Tl2SrTe2 in R-3m, No. 166, carriers: both by HSE06 with spin-orbit coupling where it matters, at 300 K => n-type DOS effective mass m_d* at the HSE06 level 1.26 m_0, m*_DOS,h (HSE06) 0.27 m_0
Al5BO5 in P3, (10-10) surface by r²SCAN (remark: may be polar) => surface energy per unit area 1.5 J/m2
MnNi4Be3 in P4/mmm, No. 123 by r²SCAN => shear modulus μ 116 GPa, elastic modulus 288 GPa
Y2Zn15Al2 in R-3m, No. 166 by r²SCAN => bulk modulus B 95 GPa
Re5Al3 in P4/nmm, No. 129 by r²SCAN => V/N 14 Å³/atom
AuAlSiTe4 in I-4, No. 82, temperature: 300 by Boltzmann equation in r2SCAN+rVV10 => mean κ_lat at room temperature obtained by solving the phonon Boltzmann equation with r2SCAN force constants 1.43 W/m-K, minimum over directions of the lattice thermal conductivity κ_l at room temperature from r2SCAN Boltzmann transport 1.28 W/m-K, anisotropy factor κ_lat(max)/κ_lat(min) at room temperature from the BTE with the r2SCAN meta-GGA 1.17, r2SCAN BTE mode-averaged phonon linewidth normalized by frequency at room temperature 2.33 %, coherence fraction κ_C/(κ_P + κ_C) at room temperature from r2SCAN BTE calculations 4.13 %
Ta2B2C in R-3m by r²SCAN => D_calc 13.26 g/cm³, decomposition energy (negative if stable) 45 meV/atom, atomization energy per atom 7.87 eV/atom, total DOS at the Fermi energy 0.28 per eV per atom
CsInBi2Sb2 in Pnma by r²SCAN => D_calc 6.23 g/cm³, decomposition energy (negative if stable) -3 meV/atom, atomization energy per atom 2.44 eV/atom
Nd2LuGa5O12 in I-42d by G0W0@r2SCAN (remark: 4f levels left out) => min. E_g^dir (G0W0, r2SCAN start) 5.67 eV, lowest direct bandgap relative to the fundamental bandgap (one-shot GW from r2SCAN) 0.00 eV
LiMgPt6 in Fm-3m, No. 225 by r²SCAN => calculated bandgap 0.0 eV
TaIr2B2 in Cc, No. 9 by r²SCAN => D_calc 16.97 g/cm³, decomposition energy (negative if stable) 66 meV/atom, atomization energy per atom 7.46 eV/atom, total DOS at the Fermi energy 0.35 per eV per atom
ScMnPd2 in P4/mmm, No. 123 by r²SCAN => bulk modulus B 122 GPa
Ti2Mo2C3 in R-3m, No. 166 by r2SCAN with the coupling to phonons => linear specific heat coefficient at the r2SCAN level 12.28 mJ/(mol K²)
Bi3NbO7 in P-1, No. 2 by HSE06 => magnetic moment per atom 0.0 μ_B/atom
ScAl3O6 in Cm, No. 8 by r²SCAN => magnetic moment per atom 0.0 μ_B/atom
Ba4Mg2B3C9O15N9 in R3, No. 146 by HSE06 => V/N 12 Å³/atom
ordered Sn0.75Ge0.25O(2-1-13) surface in R3, No. 146 by r2SCAN+rVV10 => surface energy per unit area 0.6 J/m2
TaV2O6 in P1, No. 1 by r2SCAN+U => wavenumber of the lowest optical phonon at the Γ point 161 cm-1
In2GeCl6 in Fm-3m, No. 225 by r2SCAN+rVV10 => calculated bandgap 1.1 eV
Li2Cd3GeTe3Se2S in Cm, No. 8 by ensemble Monte Carlo (on r2SCAN's valleys corrected by HSE06) (remark: with couplings borrowed from higher states) => percentage fall in electron velocity from its maximum on doubling the field 10 %, maximum of the electron velocity–field curve 0.34 10⁷ cm/s, field strength at which the electron drift velocity rises to 90% of its maximum 330 kV/cm, electron drift mobility in the field direction from Monte Carlo simulation 19 cm² V⁻¹ s⁻¹, ensemble-averaged electron energy at a field strength of 100 kV/cm 0.052 eV, mean electron velocity over the first 50 nm of travel (E = 100 kV/cm) 0.16 10⁷ cm/s
OsBe in P-6m2, No. 187 by r²SCAN => shear modulus μ 106 GPa, elastic modulus 280 GPa
Ca2AlSiAs in P63/mmc by HSE06 => E_form -0.7 eV/atom
Ru2ZrGe in Fm-3m, No. 225, temperature: 300 by r²SCAN => κ_ph ∥ c (300 K, BTE, r2SCAN) 18.56 W/m-K, r2SCAN isotope effect P = (κ_pure − κ_nat)/κ_nat on the lattice thermal conductivity at room temperature 24.8 %
ordered NbSe0.5S0.5 in P-6m2, No. 187 by r²SCAN => D_calc 7.38 g/cm³, decomposition energy (negative if stable) 170 meV/atom, atomization energy per atom 5.45 eV/atom, total DOS at the Fermi energy 0.70 per eV per atom